{"formula": "gas-phase addition Mo((CH3)3CN)2Cl2 + SiH4 → MoH(SiH3NC(CH3)3)((CH3)3CN)Cl2", "xc": "ωB97X-D3(BJ)", "Hirshfeld partial charge on Mo in the reaction product [e]": 0.67, "Hirshfeld partial charge on Si in the reaction product [e]": 0.34}
{"formula": "bimolecular oxidative-addition reaction between Mo(C6H6)(CO)2(g) and CH3CH2I(g) producing Mo(C2H5)(C6H6)I(CO)2(g)", "xc": "ωB97X-D3(BJ)", "remark": "the path may end in a higher isomer of the product", "Hirshfeld partial charge on Mo in the reaction product [e]": 0.32}
{"formula": "MoOCl4 + H2S → Mo(OH)(SH)Cl4 (addition, gas phase)", "xc": "ωB97X-D3(BJ)", "Hirshfeld partial charge on Mo in the reaction product [e]": 0.72}
{"formula": "gas-phase addition MoO2(acac)2 + HI -> MoO(acac)2(OH)I, where acac is acetylacetonate", "case": "acac: acetylacetonate", "xc": "ωB97X-D3(BJ)", "Hirshfeld partial charge on Mo in the reaction product [e]": 0.91}
{"formula": "gas-phase reaction MoCp2 + SiF(OH)(OSiH3)2 → MoH(OSiF(OSiH3)2)Cp2", "case": "second reactant: a molecular model of a silanol beside a fluoride; surface modeled: silica", "xc": "ωB97X-D3(BJ)", "Hirshfeld partial charge on Mo in the reaction product [e]": 0.51}